Computed values

compound, space group, method, remark, result
orthorhombic AgZn₆Ga₅, Pmmm, r2SCAN, elastically unstable, elastic stiffness constant C11 104 GPa; elastic stiffness constant C12 58.8 GPa; elastic stiffness constant C13 42.7 GPa; elastic stiffness constant C22 149 GPa; elastic stiffness constant C23 51.3 GPa; elastic stiffness constant C33 110 GPa
Al4CO4, Cmc21, r²SCAN with spin–orbit coupling, -, spin splitting of the valence band 1 meV; spin splitting of the conduction band 0.00 meV
monoclinic Cs₆H₃ClF₂, C2/m, r²SCAN+rVV10, -, hull distance 34 meV per atom; cohesive energy 2.71 eV per atom; ρ 3.88 g/cm3
tetragonal Ca₄SbTe₂I, I4/mmm, r²SCAN+rVV10, -, electron eff. mass (ab plane) 0.30 m₀; m_e*[001] 0.59 m₀
monoclinic Ba₂Cu₂PuS₅, C2/m, r2SCAN, -, absolute value of eQV_zz/h at the copper nucleus 10.6 MHz; highest nuclear quadrupole resonance frequency of copper 5.47 MHz
C11H19Cl2FeN2PS, P-1, r²SCAN+rVV10, -, absolute value of eQV_zz/h at the sulfur nucleus 30.1 MHz; highest nuclear quadrupole resonance frequency of sulfur 15.4 MHz
monoclinic K₃PmCl₆, P2₁/c, r²SCAN+rVV10, -, average electron effective mass 23.00 m₀
tetragonal Zr₄Al, I4/m, r2SCAN, -, ε_2^inter(3 eV) 15; ε_2^inter(5 eV) 7.8